Simulation summary

Task: estimate the a learned potential, on a structure that the potential relaxed and DFT didn't result for Li4SbO5 (P-1, triclinic).
Answer: volume after relaxation with a machine-learning interatomic potential instead of DFT 9.54 A^3/atom, energy of formation ΔE_f from a machine-learned interatomic potential at the geometry optimized with that potential rather than DFT -1.972 eV/atom and ΔE_MLIP vs. competing phases (MLIP-relaxed, not DFT-relaxed) 58 meV/atom